Calculated properties

## hydroxylated monoclinic HfO₂ (001) facet with 7.6 μ-OH groups per nm², F atom (in C4HF6; bonded to C; F-C 1.36 Å; one of 3 alike) of reacted hexafluorobutadiene (turned into C4HF6 (with H from the slab, on Hf and O)), adsorbed at an areal density of 0.95/nm²
PBEsol ΔSCF on r²SCAN+rVV10 geometries results
remark: its lab check passed, but had no case like this; other products may be lower
E_B(F 1s) (adsorbate-free surface E_vac = 0, calibrated to one experimental line): 692.61 eV

## adsorbate-free Mo (110) facet, N atom (in C8H20N2Si; bonded to 2 C and Si, and to Mo of the surface) of reacted SiH2(NEt2)2 (split into C8H21N2Si (on Mo) and H (on Mo)), adsorbed at an areal density of 0.65/nm²
r²SCAN ΔSCF on r²SCAN+rVV10 geometries results
remark: its lab check passed, but had no case like this; other products may be lower
N 1s binding energy (referenced to the Fermi level, calibrated to one measured line): 398.74 eV

## reaction Al(CH3CH(CH2)CH3)2(Cp)* → Al(CH3CH(CH2)CH3)2* + (Cp)* on Al/Cu-terminated η2-CuAl(001) (axes b < c < a)
optB88-vdW//rev-vdW-DF2 results
remark: the same calculation in rev-vdW-DF2 missed its lab check; an adsorbate's ring lies on the surface, and has nearly left its metal
energy barrier for the surface reaction from the adsorbed initial state: 0.30 eV

## α-cristobalite SiO₂(101) with single silanols (one OH per surface Si) at 4.9 per nm², reaction O-Zr(NMe2)3* + O → O-Zr(NMe2)2(NMeCH2)* + OH (hydrogen abstraction by a radical; following O-H* + Zr(NMe2)4 → O-Zr(NMe2)3* + HNMe2; the grafted Zr is bonded to one O and one OH of the surface), in-plane supercell area 1.63 nm²
HSE06-D3(BJ)//r²SCAN+rVV10 results
remark: not checked against measurements; other bonds change too; the starting surface has a lower form
reaction energy from separated reactants to separated products: -1.07 eV

## wurtzite AlN (space group P63mc), Mg on Al's site next to Y on Al's site, charge 0, spin 1/2, about Cs symmetry, nucleus: Al with 4 N at 1.85 to 1.88 Å, 1.87 Å from the atom with the most spin, mean of 2 alike
r²SCAN on HSE06 geometries results
²⁷Al quadrupolar coupling constant: -4.75 MHz
spin-up minus spin-down electron count in the atom's Voronoi cell: -0.005 electrons

## aqueous wet-etch step in which two HF together break the Ga-O bond of the Ga₂O₃ model Ga(OH)₂(H₂O)-OGa(OH)₂(H₂O), 3 additional explicit water molecules, 1 M preassociated etchant, incoming ligand binds to the metal first
ωB97M-V/C-PCM//B3LYP-D4 results
remark: this method missed its lab check; the change with temperature is unreliable; the metal has fewer neighbors than in many solids, so may react far more easily than its film; the metal may hold too few waters; ωB97M-V's barriers on metals are below measured ones; forms with a further bridge, which can be much lower, were left out
log10 of the reaction rate per bond in 1/s from the Eyring equation at 80 °C with the preassociated etchant complex at 1 M: 6.2

## B on Si's site with added H near the interface of pseudomorphic Si0.75Ge0.25 on Si(001), at a depth of 3.4 Å in the Si from interface 1
HISS results
remark: one site in one model; not checked against measurements
H binding energy E_b (free-atom reference, E_F at the Si₀.₇₅Ge₀.₂₅ VBM, positive = bound): 2.28 eV
H removal energy referenced to the free atom at E_F = (E_c + E_v)/2 of Si₀.₇₅Ge₀.₂₅ (positive if bound): 1.70 eV
binding energy with respect to free atomic hydrogen for a Fermi level at the Si₀.₇₅Ge₀.₂₅ conduction-band edge (positive means favourable): 1.11 eV

## gas-phase protolysis NbH3Cp2 + HCOOH → NbH3(HCOO)Cp + CpH
ωB97X-D3(BJ) results
length of the reacting Nb–C bond in the first reactant: 2.37 Å
Mayer's bond order for the reacting niobium-carbon bond in the first-listed reactant: 2.02
Nb Hirshfeld charge (first reactant): 0.41 e
bond distance d(H–O) (reactant 2, reacting bond): 0.97 Å
H–O Mayer bond order in the second reactant (reacting bond): 0.95

## interstitial C at the Σ11 (113)[11̄0] STGB in CaF2-type CoSi₂, Γ = 1/0.94 atoms/nm²
r2SCAN results
remark: not checked against measurements; it's nearly two separate defects in one place; on the faces it's nearly two separate defects; the host has moments that may be an artifact; the fracture surfaces are metastable
free-surface segregation energy from its most stable form, which pushes one Co off its site into an interstice, in bulk CoSi2 (negative if bound) (solute left where the cleavage finds it): -0.48 eV

## gaseous GaOCl, name: chlorooxogallium
binary-encounter-Bethe (BEB) theory on G0W0 levels//ωB97X-D3(BJ) results
remark: not checked against measurements
E(σ_max) for electron-impact ionization: 80 eV

## second transition state in the aqueous cleavage of the Ge-O bond of Ge(OH)F2-OSiH3 (a cluster model of SiGe's oxide) by H2O2 (keeping its O-O bond), 3 further explicit waters, etchant at 1 mol/L, associative path; at this point: H transfer
ωB97M-V/SMD//B3LYP-D4 results
Ge–O(leaving group) Wiberg bond index: 0.69
IAO charge on the central Ge atom: 1.83 e
IAO-derived partial atomic charge on the O being displaced: -0.96 e

## bare (111)-oriented Rh, band of the in-plane vibration of H bonded to three Rh (the lower in wavenumber of 2 such; one mode per cell) at the reacting site before the step Et* + H* → C2H6 (earlier: C2H6 dissociates at a bond to H), 1.0 nm² per periodic cell
PBEsol results
remark: such values missed their lab check in r2SCAN+rVV10
harmonic vibrational frequency: 781 cm⁻¹

## bare Ti(0001), reaction H2 → H* + H* (dissociative adsorption), 1.19 nm² cell
rev-vdW-DF2//r²SCAN+rVV10 results
remark: not checked against measurements; its electronic state is in doubt; r2SCAN+rVV10's magnetism here may be an artefact
E(product) − E(separated reactants): -2.03 eV
product energy referenced to the separated reactants, at the energetically preferred site found: -2.18 eV

## gas-phase reaction Ga(iPr-amd) + H2O → Ga(OH) + HiPr-amd, iPr-amd: N,N'-diisopropylacetamidinato
transition-state theory on ωB97M-V//PBE0-D3(BJ) results
remark: not checked against measurements; the saddle lies below the separated products; the reactants first form a complex; the barrier from the reactants' complex may be much higher
common logarithm of the pseudo-unimolecular rate constant in s⁻¹ at 300 °C with the co-reactant at 100 Pa: 2.9
common logarithm of the pseudo-unimolecular rate constant in s⁻¹ at 400 °C with the co-reactant at 100 Pa: 2.7

## a-GaZnO (Ga:Zn = 1:1), Ga atom (bonded to 4 O at 1.81 to 1.89 Å), defect-free, melt-quenched sample 8
LAK on r²SCAN geometries results
remark: such values missed their lab check; a learned potential made the glass
⁷¹Ga NMR quadrupolar coupling parameter C_Q: 15.2 MHz

## a-InGaO (In:Ga = 1:1), O atom (bonded to 2 In and 1 Ga; 2.86 Å from the defect) at an O vacancy (charge +2; the missing O was bonded to 3 In; nearest metals In at 2.7 Å, In at 2.7 Å, Ga at 2.8 Å, In at 2.9 Å and In at 3.2 Å)
HSE06 on r²SCAN geometries results
remark: such values missed their lab check; a learned potential made the glass
C_Q (e²qQ/h) of ¹⁷O: 5.49 MHz

## B-Lu co-doped h-BN-like AlN (4.17% B, 4.17% Lu of cation sites), constrained to be planar, zero external stress, random alloy modelled by one Al₄₄B₂Lu₂N₄₈ SQS
r²SCAN+rVV10 results
remark: not checked against measurements
lattice parameter a: 3.276 Å
lattice constant c: 4.233 Å

## oxidative attack of H₂SO₅ on the Si–Si bond of SiH₂(SiH₃)–SiH₃ (a cluster representing silicon) in water, 3 additional explicit water molecules, 1 M preassociated etchant, single-step oxidation
PBE0-D3(BJ)/SMD//B3LYP-D4 results
remark: this method missed its lab check; the change with temperature is unreliable; another saddle is lower in this method
log10 of the reaction rate per bond in 1/s from the Eyring equation at 80 °C with the preassociated etchant complex at 1 M: -6.0
log10 of the reaction rate per bond in 1/s from the Eyring equation at 130 °C with the preassociated etchant complex at 1 M: -4.8

## a-InZnO (In:Zn = 1:5), O atom (bonded to 4 Zn; 2.79 Å from the defect) at an O vacancy holding two H (charge 0; as two H on metals; the missing O was bonded to 2 In and 2 Zn; nearest metals Zn at 1.9 Å, In at 2.2 Å, In at 2.5 Å, Zn at 2.7 Å and Zn at 3.6 Å)
r2SCAN results
remark: not checked against measurements; a learned potential made the glass; with the core hole its sign may differ
O 1s binding energy shift without final-state effects, relative to the O average in the defect-free film: 0.50 eV
ΔE_B(O 1s, initial state) with respect to the same site in the defect-free cell: 0.42 eV

## a Si dangling bond (backed by three O) near the interface of SiO2 on Si0.75Ge0.25(110) strained to Si, 4.3 Å into the amorphous SiO2 from interface 2, total charge 0, reaction: Si-H + H′2 → Si-H′ + HH′
HISS results
remark: one path at one site in one model; the same calculation in HSE06 missed its lab check
forward activation energy: 2.73 eV
reverse energy barrier: 2.63 eV
reaction energy ΔE_r (E_FS − E_IS): 0.10 eV

## zinc-blende gallium antimonide (space group F4̄3m), antisite Ga on the Sb sublattice adjacent to antisite Ga on the Sb sublattice (GaSb–GaSb), most stable geometry for each charge state
r2SCAN results
remark: not checked against measurements
P_min (q = -2, E_F at VBM), lowest principal value of the elastic dipole tensor P_ij (P > 0 for expansion): -15.2 eV
middle principal elastic dipole moment at charge -2, Fermi level at VBM (sign convention: positive expands the crystal): -2.6 eV
largest principal value of the elastic dipole tensor in charge state -2 with the Fermi level at the VBM (positive for lattice expansion): -1.4 eV

## wurtzite InN (space group P63mc), Au on In's site, with the pure elements as reservoirs
rev-vdW-DF2 with HSE06 band edges results
remark: an unsure finite-size correction; not checked against measurements
defect formation enthalpy with the Fermi energy at midgap: 3.72 eV
most stable charge state with the Fermi level at midgap: 2 e

## a-In–Ga–Zn–O with cation ratio In:Ga:Zn = 4:1:1, In atom (bonded to 4 O at 2.03 to 2.10 Å), defect-free, melt-quenched sample 7
LAK on r²SCAN geometries results
remark: such values missed their lab check, which had only other elements; a learned potential made the glass
C_Q(¹¹⁵In): 199 MHz

## the reaction TiCl* → Ti* + Cl* on Si/Ti-terminated Ti5Si3(0001)
harmonic transition-state theory on optB88-vdW//rev-vdW-DF2 results
remark: the same calculation in rev-vdW-DF2 missed its lab check on barriers
log10 k_f(200 °C) in s⁻¹: 7.8
log10 k_f(300 °C) in s⁻¹: 8.6
log10 k_f(400 °C) in s⁻¹: 9.2

## adsorbate-free W (110) facet, surface W atom (bonded to 10 W, and to 2 F of the adsorbate; 0.1 Å above the adsorbate-free surface's top heavy atom; one of 2 alike) beside reacted SF4 (split into S (on W) and 4 × F (on W)), adsorbed at an areal density of 0.88/nm²
RPBE ΔSCF on r²SCAN+rVV10 geometries results
remark: its lab check passed, but had no case like this; other products may be lower
W 4f7/2 binding energy (referenced to the Fermi level, calibrated to one measured line): 31.52 eV
W 4f7/2 binding energy shift relative to the substrate peak: 0.12 eV

## periclase (magnesium oxide), O monovacancy (VO), total magnetic moment 1 μB for q = +1 and 0 μB for q = 0
r2SCAN results
remark: such energies were too low in their lab check
vertical photoluminescence energy for electron capture at charge +1: 1.43 eV
vertical photoionization energy for electron emission from charge state 0: 3.78 eV
vertical photoluminescence energy for hole capture at charge 0: 1.91 eV
vertical photoionisation energy for hole release from charge state +1: 4.26 eV

## CHCH(CH)O(a) → CHCHO(a) + CH(a) on the iridium (100) surface
harmonic transition-state theory on rev-vdW-DF2 results
remark: this method missed its lab check on barriers
log10 k_f(200 °C) in s⁻¹: 8.2
log10 k_f(300 °C) in s⁻¹: 9.2
log10 k_f(400 °C) in s⁻¹: 9.9
base-10 logarithm of the per-site reverse rate constant in s⁻¹ at 300 °C and unit coverages: -2.8

## an O vacancy near the interface of SiO2 on relaxed Si0.25Ge0.75(001), 0.0 Å into the amorphous SiO2 from interface 1, at a site bonded to 2 Si
r2SCAN results
remark: one site in one model; one charge is only metastable; the same calculation in HSE06 missed its lab check
(0/-1) charge transition level above the VBM of Si₀.₂₅Ge₀.₇₅: 3.03 eV
(0/-2) charge transition level above the VBM of Si₀.₂₅Ge₀.₇₅: 1.94 eV
(-1/-2) charge transition level above the VBM of Si₀.₂₅Ge₀.₇₅: 0.86 eV

## a-InZnO (In:Zn = 1:1), In atom (bonded to 5 O at 2.08 to 2.28 Å), defect-free, melt-quenched sample 5
r²SCAN with semicore states results
remark: such values missed their lab check, which had only other elements; a learned potential made the glass
C_Q(¹¹⁵In): 277 MHz

## dimerized Si(100) (2×1) with a single Br chemisorbed on every dimer atom, one impact of a neutral 5 eV Cl atom, θ = 0°, impact point 0.1 Å from the uppermost Si atom, impact parameter 0.77 Å to an Br at +2.1 Å and 0.10 Å to an Si at 0 Å relative to the top, T_s = 0 K
r²SCAN molecular dynamics results
remark: one trajectory, not a mean
kinetic energy of the retained atoms at the end of the 486 fs run: 1.68 eV
end-of-run PE gain (after 486 fs): 1.52 eV
energy dissipated by the damping representing the surrounding solid by the end of the 486 fs run: 0.56 eV

## a-In–Ga–Zn–O with cation ratio In:Ga:Zn = 2:1:1, O atom (bonded to 1 In and 2 Ga; 3.02 Å from the defect) at an O vacancy (charge 0; the missing O was bonded to 3 In and 1 Zn; nearest metals In at 1.8 Å, Zn at 2.1 Å, In at 2.3 Å, In at 2.3 Å and Ga at 3.3 Å)
r2SCAN results
remark: such values missed their lab check; a learned potential made the glass; the sign means little, as η is near 1
C_Q (e²qQ/h) of ¹⁷O: -4.98 MHz
η (EFG): 0.94

## w-Al₀.₆₇Sc₀.₃₃N(0001) capacitor (Pt(111) electrodes, shorted, V = 0), 8 cation planes thick, ordered alloy with zigzag chains of the rarer cation, fcc Pt strained to fit the film, single domain, with 1/3 O added for each outermost cation at its top interface, polarized away from the top interface
spin-polarized r²SCAN+rVV10 on geometries relaxed without spin results
remark: the same calculation in HSE06 missed its lab check; an interface reacted
conduction-band offset from the electrode Fermi level (P away from the interface): 1.51 eV
Φ_n (P pointing toward the interface): 2.23 eV
hole barrier height for polarization directed away from the interface: 1.91 eV
depth of the valence-band maximum below the electrode Fermi level (P toward the interface): 1.19 eV